Relaxed structures from a DFT study of Be on Ga's site at the Ga core of the perfect 60° dislocation in GaAs (F-43m)

They can include metastable forms and reference structures, such as a clean host or a free molecule. Learned potentials proposed many of the starting structures, and made any amorphous part.

The defect in the dipole's cell (As288BeGa287, charge -1), relaxed in r2SCAN:
576
Lattice="18.9511 -19.7375 -0.8986 22.6495 19.7375 0.508 0 0 16.0337" pbc="T T T"
As 24.973 -0.352 -0.22
As 23.034 -3.686 0.011
Ga 18.341 -2.878 -0.002
Ga 25.328 -2.796 0.01
Ga 23.189 -6.149 0.14
As 16.103 -3.752 0.086
As 20.645 -16.859 0.21
Ga 23.025 -16.023 0.207
As 23.191 -13.555 0.236
As 25.609 -10.269 0.231
Ga 20.93 -9.444 0.222
As 20.882 -6.983 0.163
As 27.959 -6.909 0.205
Ga 16.269 -6.193 0.223
As 30.326 -3.415 0.188
Ga 16.117 -16.037 0.269
As 16.275 -13.582 0.328
Ga 25.555 -12.76 0.252
Ga 18.579 -12.739 0.266
As 18.626 -10.282 0.267
Ga 27.955 -9.426 0.27
Ga 30.297 -5.966 0.272
Ga 14.067 -9.481 0.386
As 14.013 -7.059 0.39
Ga 11.646 -3.021 0.415
As 11.14 -0.646 0.38
As 11.784 -10.291 0.512
Ga 32.857 -2.734 0.492
Ga 9.473 -6.372 0.621
As 7.161 -7.054 0.726
As 9.471 -3.989 0.744
As 40.423 -0.436 0.664
As 33.485 -0.312 0.732
Ga 35.894 0.442 0.693
As 36.456 2.865 0.839
Ga 5.168 -2.857 0.876
Ga 1.194 0.442 1.048
Ga 32.129 3.965 1.01
Ga 34.439 7.04 0.962
As 5.707 -0.44 1.074
Ga 8.134 0.331 1.067
As 8.823 2.744 1.139
As 29.899 3.106 1.144
As 32.128 6.355 1.062
Ga 27.559 7.063 1.237
Ga 29.811 10.275 1.164
Ga 11.361 3.454 1.268
As 11.317 6.006 1.251
As 25.319 6.161 1.346
Ga 13.654 6.928 1.328
As 13.658 9.45 1.276
As 27.521 9.487 1.258
Ga 16.003 10.275 1.349
Ga 25.331 13.586 1.341
Ga 25.475 3.704 1.359
As 18.409 6.151 1.409
Ga 20.718 6.978 1.403
As 20.671 9.441 1.377
Ga 22.977 10.276 1.352
As 23.028 12.735 1.381
As 16.063 12.763 1.354
Ga 18.423 13.558 1.397
As 25.502 16.039 1.42
As 14.45 -0.541 1.549
As 16.257 2.836 1.465
As 23.223 2.855 1.502
Ga 18.563 3.684 1.492
As 18.618 16.023 1.458
Ga 20.992 16.863 1.466
As 21.387 -0.435 1.746
As 28.212 -0.332 1.652
Ga 16.682 0.387 1.67
Ga 23.657 0.409 1.69
As 19.526 -3.712 2.024
Ga 21.803 -2.874 1.981
Ga 30.22 0.872 2.032
As 26.607 -3.642 2.052
Ga 14.935 -2.928 2.072
Ga 28.932 -2.696 2.106
Ga 19.535 -16.022 2.223
Ga 22.04 -12.729 2.241
As 22.095 -10.264 2.229
Ga 24.425 -9.443 2.224
As 17.423 -7.012 2.227
As 24.393 -6.968 2.159
Ga 19.702 -6.166 2.158
Ga 26.718 -6.114 2.183
As 17.198 -16.884 2.259
As 19.71 -13.563 2.263
Ga 15.177 -12.732 2.346
As 29.119 -10.312 2.293
Ga 17.483 -9.458 2.276
As 31.474 -6.877 2.305
As 15.199 -10.296 2.375
Ga 12.871 -6.266 2.412
As 12.752 -3.853 2.398
Ga 10.637 -9.524 2.54
Ga 33.852 -6.115 2.453
As 34.008 -3.631 2.502
As 10.614 -7.124 2.598
Ga 36.443 -2.862 2.568
As 36.962 -0.431 2.684
Ga 39.345 0.42 2.676
Ga 6.073 -6.21 2.754
Ga 8.46 -3.096 2.791
Ga 32.524 0.722 2.777
As 6.158 -3.778 2.855
Ga 35.451 3.782 2.863
As 35.536 6.207 2.944
As 2.268 -0.415 3.046
As 33.16 3.075 2.981
As 9.048 -0.728 3.094
Ga 4.647 0.437 3.076
As 5.205 2.865 3.107
Ga 7.654 3.623 3.138
Ga 30.991 7.11 3.089
As 30.963 9.513 3.147
Ga 28.754 3.893 3.163
As 7.761 6.116 3.162
As 28.715 6.304 3.227
Ga 10.141 6.896 3.234
As 12.671 2.707 3.311
As 24.115 9.445 3.346
Ga 12.488 10.329 3.258
Ga 26.394 10.3 3.278
As 26.425 12.738 3.328
Ga 13.152 0.237 3.432
As 26.593 2.9 3.41
Ga 14.994 3.638 3.425
As 14.881 6.125 3.356
As 21.887 6.155 3.413
Ga 17.211 6.966 3.399
Ga 24.171 6.99 3.352
As 17.181 9.445 3.363
Ga 19.511 10.262 3.381
As 19.571 12.729 3.399
Ga 21.901 13.562 3.395
Ga 24.43 16.889 3.44
As 19.774 2.858 3.522
Ga 22.054 3.697 3.486
As 22.095 16.022 3.46
As 17.91 -0.443 3.72
Ga 20.176 0.41 3.708
Ga 27.068 0.48 3.67
As 24.834 -0.43 3.771
As 23.021 -3.703 4.019
Ga 18.342 -2.878 4.006
Ga 25.33 -2.861 4.014
Ga 23.185 -6.164 4.147
As 16.104 -3.752 4.094
As 20.645 -16.859 4.218
Ga 23.025 -16.023 4.215
As 23.191 -13.556 4.244
As 25.609 -10.269 4.238
Ga 20.929 -9.448 4.23
As 20.877 -6.988 4.171
As 27.96 -6.911 4.211
Ga 16.27 -6.193 4.231
As 30.332 -3.418 4.183
Ga 16.119 -16.037 4.277
As 16.274 -13.582 4.336
Ga 25.555 -12.76 4.26
Ga 18.578 -12.74 4.274
As 18.624 -10.284 4.275
Ga 27.955 -9.429 4.278
Ga 30.3 -5.972 4.276
Ga 14.068 -9.481 4.395
As 14.013 -7.058 4.398
Ga 11.646 -3.02 4.423
As 11.14 -0.645 4.389
As 11.785 -10.29 4.52
Ga 32.863 -2.735 4.5
Ga 9.474 -6.371 4.63
As 7.161 -7.052 4.734
As 40.423 -0.437 4.671
As 33.49 -0.313 4.736
Ga 35.9 0.443 4.698
As 9.471 -3.988 4.753
As 36.457 2.866 4.846
Ga 5.168 -2.857 4.885
Ga 32.133 3.966 5.016
Ga 34.441 7.04 4.97
As 5.707 -0.44 5.082
Ga 8.134 0.331 5.076
Ga 1.194 0.442 5.056
As 8.824 2.745 5.147
As 32.129 6.356 5.07
As 29.897 3.114 5.157
Ga 27.562 7.069 5.249
Ga 29.813 10.277 5.173
Ga 11.361 3.454 5.276
As 11.317 6.006 5.26
Ga 13.654 6.927 5.336
As 13.658 9.45 5.284
As 27.522 9.491 5.267
Ga 25.331 13.586 5.349
Ga 25.455 3.729 5.412
As 18.409 6.151 5.417
As 25.316 6.178 5.361
Ga 20.718 6.978 5.412
As 20.671 9.441 5.386
Ga 16.004 10.274 5.358
Ga 22.977 10.273 5.359
As 23.028 12.733 5.389
As 16.063 12.763 5.362
Ga 18.423 13.558 5.406
As 25.502 16.039 5.428
As 16.258 2.836 5.473
As 23.216 2.856 5.513
Ga 18.564 3.684 5.501
As 18.618 16.022 5.465
Ga 20.993 16.863 5.474
As 14.452 -0.541 5.556
Ga 16.684 0.387 5.677
Ga 23.637 0.416 5.735
As 21.375 -0.439 5.759
As 28.271 -0.357 5.772
As 19.524 -3.714 6.033
Ga 21.802 -2.879 5.993
As 26.61 -3.651 6.069
Ga 14.936 -2.928 6.08
Ga 28.956 -2.76 6.125
Ga 30.262 0.904 6.07
Ga 19.536 -16.022 6.231
Ga 22.04 -12.731 6.249
As 22.095 -10.265 6.237
Ga 24.426 -9.447 6.233
As 17.423 -7.012 6.236
As 24.392 -6.972 6.169
Ga 19.702 -6.168 6.167
Ga 26.72 -6.127 6.193
As 17.199 -16.883 6.267
As 19.71 -13.563 6.271
As 29.119 -10.313 6.302
Ga 17.484 -9.458 6.285
As 31.475 -6.878 6.314
Ga 15.179 -12.73 6.355
As 15.2 -10.295 6.384
Ga 12.871 -6.266 6.42
As 12.752 -3.852 6.406
Ga 10.638 -9.523 6.548
Ga 33.853 -6.117 6.462
As 34.012 -3.633 6.51
As 10.614 -7.124 6.607
Ga 36.446 -2.862 6.576
As 36.964 -0.43 6.691
Ga 39.346 0.42 6.684
Ga 6.073 -6.21 6.763
Ga 8.46 -3.095 6.8
Ga 32.564 0.729 6.79
As 6.158 -3.777 6.864
Ga 35.458 3.787 6.871
As 33.168 3.085 6.99
As 35.538 6.21 6.953
As 9.048 -0.727 7.102
As 2.268 -0.415 7.054
Ga 4.647 0.437 7.084
As 5.205 2.865 7.115
Ga 7.654 3.623 7.146
Ga 30.993 7.112 7.099
Ga 28.759 3.9 7.181
As 7.761 6.115 7.17
As 28.716 6.309 7.239
Ga 10.141 6.895 7.243
As 30.964 9.515 7.156
As 12.672 2.707 7.319
Ga 12.489 10.328 7.267
Ga 26.394 10.301 7.288
As 26.425 12.739 7.337
Ga 13.154 0.237 7.441
As 26.597 2.908 7.435
Ga 14.995 3.637 7.434
As 14.881 6.125 7.365
As 21.886 6.155 7.423
Ga 17.211 6.966 7.408
Ga 24.167 6.997 7.371
As 17.181 9.444 7.371
As 24.114 9.449 7.357
Ga 19.512 10.262 7.39
As 19.572 12.729 7.407
Ga 21.902 13.561 7.403
Ga 24.43 16.888 7.448
As 19.772 2.856 7.532
Ga 22.05 3.697 7.504
As 22.095 16.021 7.468
As 17.907 -0.444 7.731
Ga 20.17 0.409 7.724
Ga 27.052 0.492 7.739
As 24.829 -0.433 7.793
As 23.021 -3.705 8.029
Ga 18.341 -2.879 8.016
Ga 25.33 -2.867 8.032
As 16.103 -3.752 8.103
As 20.645 -16.86 8.227
Ga 23.025 -16.024 8.224
As 25.609 -10.271 8.248
Ga 20.929 -9.449 8.239
As 20.877 -6.989 8.18
As 27.96 -6.915 8.223
Ga 16.269 -6.193 8.24
Ga 23.185 -6.167 8.158
As 30.338 -3.429 8.207
Ga 16.121 -16.037 8.285
As 16.275 -13.582 8.344
As 23.19 -13.556 8.253
Ga 25.555 -12.761 8.269
Ga 18.579 -12.74 8.283
As 18.624 -10.284 8.284
Ga 27.956 -9.432 8.287
Ga 30.302 -5.982 8.29
Ga 14.068 -9.481 8.403
As 14.013 -7.058 8.407
Ga 11.646 -3.02 8.431
As 11.141 -0.645 8.397
As 11.785 -10.29 8.529
Ga 32.873 -2.738 8.509
Ga 9.474 -6.371 8.639
As 7.161 -7.052 8.743
As 40.422 -0.436 8.68
Ga 35.907 0.443 8.709
As 9.471 -3.988 8.761
As 33.5 -0.316 8.751
Ga 5.168 -2.857 8.894
As 36.459 2.867 8.855
Ga 32.135 3.967 9.028
Ga 34.441 7.041 8.979
As 5.707 -0.44 9.09
Ga 8.134 0.331 9.084
Ga 1.194 0.442 9.065
As 32.129 6.356 9.08
As 8.824 2.744 9.156
As 29.899 3.113 9.169
Ga 29.813 10.277 9.183
Ga 11.361 3.453 9.284
As 11.317 6.005 9.268
Ga 13.654 6.928 9.345
Ga 27.562 7.068 9.264
As 13.657 9.451 9.293
As 27.522 9.491 9.277
Ga 25.455 3.729 9.445
As 18.409 6.15 9.427
As 25.316 6.178 9.374
Ga 20.718 6.977 9.424
As 20.671 9.44 9.395
Ga 16.004 10.274 9.367
Ga 22.977 10.274 9.371
As 23.028 12.733 9.398
As 16.063 12.763 9.371
Ga 18.423 13.558 9.414
Ga 25.331 13.586 9.358
As 25.502 16.039 9.437
As 16.259 2.836 9.482
As 23.216 2.855 9.527
Ga 18.565 3.683 9.513
As 18.618 16.023 9.474
Ga 20.993 16.863 9.483
As 14.452 -0.541 9.566
Ga 16.685 0.386 9.69
As 21.373 -0.439 9.771
As 28.267 -0.352 9.815
Ga 23.635 0.416 9.764
As 19.524 -3.714 10.042
Ga 21.802 -2.88 10.006
As 26.609 -3.65 10.083
Ga 14.935 -2.928 10.089
Ga 28.955 -2.757 10.142
Ga 30.264 0.903 10.086
Ga 19.536 -16.022 10.24
As 22.095 -10.265 10.246
Ga 24.425 -9.447 10.242
As 17.422 -7.012 10.245
As 24.392 -6.972 10.179
Ga 19.701 -6.168 10.176
Ga 26.72 -6.127 10.204
As 17.199 -16.883 10.277
As 19.71 -13.563 10.28
Ga 22.04 -12.731 10.258
As 29.119 -10.313 10.312
Ga 17.484 -9.458 10.293
As 31.474 -6.877 10.33
Ga 15.179 -12.73 10.363
As 15.199 -10.295 10.393
Ga 12.871 -6.266 10.429
As 12.752 -3.853 10.415
Ga 33.853 -6.117 10.471
As 34.011 -3.633 10.523
Ga 10.637 -9.524 10.557
As 10.614 -7.124 10.615
Ga 36.446 -2.861 10.586
As 36.964 -0.43 10.704
Ga 39.346 0.42 10.695
Ga 6.073 -6.21 10.772
Ga 8.46 -3.096 10.808
Ga 32.566 0.73 10.799
As 6.158 -3.778 10.872
Ga 35.459 3.787 10.88
As 33.17 3.085 11
As 35.538 6.21 10.962
As 9.048 -0.728 11.111
As 2.268 -0.415 11.063
Ga 4.647 0.437 11.093
As 5.205 2.865 11.124
Ga 30.991 7.109 11.109
Ga 7.654 3.623 11.155
Ga 28.753 3.892 11.198
As 7.761 6.115 11.179
As 30.963 9.513 11.165
As 12.671 2.707 11.328
As 28.715 6.303 11.25
Ga 10.141 6.895 11.252
Ga 12.488 10.329 11.278
Ga 26.394 10.3 11.299
As 26.425 12.738 11.346
Ga 13.153 0.237 11.449
Ga 14.994 3.637 11.443
As 14.881 6.125 11.373
As 21.887 6.153 11.433
Ga 17.211 6.966 11.417
Ga 24.168 6.993 11.387
As 17.181 9.444 11.38
As 24.115 9.447 11.368
Ga 19.511 10.262 11.399
As 19.571 12.729 11.415
Ga 21.901 13.562 11.412
As 19.775 2.856 11.543
As 26.595 2.898 11.458
Ga 22.055 3.694 11.524
As 22.095 16.022 11.477
Ga 24.43 16.889 11.457
As 17.911 -0.443 11.742
Ga 20.177 0.409 11.742
As 24.831 -0.426 11.813
Ga 27.069 0.482 11.811
As 23.02 -3.703 12.04
Ga 18.341 -2.878 12.026
Ga 25.328 -2.859 12.046
As 16.104 -3.752 12.111
As 20.645 -16.859 12.236
Ga 23.025 -16.023 12.232
Ga 20.928 -9.448 12.248
As 20.877 -6.988 12.189
As 27.959 -6.911 12.234
Ga 16.269 -6.193 12.249
Ga 23.184 -6.163 12.168
As 30.327 -3.412 12.228
Ga 16.119 -16.037 12.295
As 23.191 -13.556 12.262
Ga 25.555 -12.76 12.278
Ga 18.579 -12.74 12.292
As 18.624 -10.284 12.292
As 25.609 -10.269 12.257
Ga 27.956 -9.429 12.297
Ga 30.297 -5.969 12.303
As 16.275 -13.582 12.353
Ga 14.067 -9.481 12.412
As 14.013 -7.059 12.415
Ga 11.646 -3.021 12.44
As 11.14 -0.646 12.405
As 11.784 -10.291 12.538
Ga 32.865 -2.733 12.519
Ga 9.473 -6.372 12.647
As 40.423 -0.436 12.69
Ga 35.9 0.443 12.72
As 7.161 -7.054 12.752
As 9.471 -3.989 12.77
As 33.491 -0.313 12.764
Ga 5.168 -2.857 12.902
As 36.458 2.866 12.864
Ga 32.129 3.962 13.038
Ga 34.439 7.039 12.988
As 5.707 -0.44 13.099
Ga 8.134 0.331 13.093
Ga 1.194 0.442 13.073
As 32.128 6.352 13.089
As 8.824 2.744 13.164
As 29.899 3.101 13.18
Ga 29.811 10.275 13.192
Ga 11.361 3.453 13.293
As 11.317 6.005 13.277
Ga 27.558 7.064 13.274
As 13.658 9.45 13.302
As 27.521 9.487 13.286
As 18.409 6.151 13.435
As 25.316 6.164 13.384
Ga 13.654 6.927 13.353
Ga 20.718 6.978 13.432
As 20.671 9.441 13.403
Ga 16.004 10.274 13.375
Ga 22.976 10.276 13.378
As 23.027 12.735 13.406
As 16.063 12.763 13.38
Ga 18.423 13.558 13.422
Ga 25.331 13.586 13.367
As 25.502 16.039 13.445
As 16.257 2.836 13.49
As 23.225 2.848 13.537
Ga 18.563 3.683 13.521
Ga 25.475 3.711 13.491
As 18.618 16.022 13.484
Ga 20.993 16.863 13.491
As 14.45 -0.542 13.574
Ga 16.682 0.386 13.697
As 21.39 -0.432 13.785
Ga 23.665 0.405 13.815
As 28.175 -0.302 13.943
Ga 21.803 -2.873 14.017
As 19.526 -3.712 14.05
As 26.606 -3.641 14.094
Ga 14.935 -2.929 14.098
Ga 28.93 -2.692 14.148
Ga 30.212 0.887 14.115
Ga 19.535 -16.022 14.248
As 24.393 -6.968 14.187
Ga 19.702 -6.166 14.185
Ga 26.717 -6.114 14.212
As 17.198 -16.884 14.286
As 19.71 -13.563 14.289
Ga 22.04 -12.729 14.267
As 22.095 -10.264 14.255
As 29.119 -10.312 14.32
Ga 17.483 -9.458 14.302
Ga 24.425 -9.443 14.251
As 17.423 -7.012 14.253
As 31.474 -6.876 14.335
Ga 15.178 -12.731 14.372
As 15.199 -10.296 14.401
Ga 12.869 -6.267 14.437
As 12.751 -3.854 14.423
Ga 33.852 -6.115 14.479
As 34.008 -3.631 14.531
Ga 10.634 -9.527 14.565
As 10.612 -7.127 14.624
Ga 36.443 -2.862 14.594
As 36.962 -0.431 14.712
Ga 39.344 0.42 14.703
Ga 6.073 -6.21 14.78
Ga 8.46 -3.096 14.816
Ga 32.53 0.727 14.806
As 6.158 -3.778 14.88
Ga 35.453 3.784 14.889
As 33.164 3.078 15.009
As 35.537 6.208 14.97
As 9.048 -0.728 15.119
As 2.268 -0.415 15.072
Ga 4.647 0.437 15.101
As 5.205 2.865 15.133
Ga 30.982 7.099 15.116
Ga 7.654 3.623 15.163
Ga 28.709 3.864 15.2
As 7.761 6.116 15.188
As 30.96 9.505 15.172
As 12.671 2.707 15.336
As 28.709 6.282 15.255
Ga 10.141 6.896 15.26
Ga 12.488 10.33 15.285
Ga 26.393 10.301 15.305
As 26.607 2.759 15.445
As 14.881 6.125 15.381
As 21.887 6.155 15.439
Ga 17.211 6.966 15.425
Ga 24.17 6.996 15.387
As 17.181 9.445 15.388
As 24.114 9.449 15.374
Ga 19.511 10.263 15.407
As 19.571 12.729 15.424
As 26.425 12.738 15.354
Ga 21.901 13.563 15.42
Ga 13.153 0.237 15.457
As 19.773 2.857 15.549
Ga 14.993 3.637 15.451
Ga 22.053 3.695 15.519
As 22.095 16.022 15.485
Ga 24.43 16.889 15.465
As 17.906 -0.443 15.748
Ga 20.171 0.408 15.741
Be 27.021 0.501 15.74
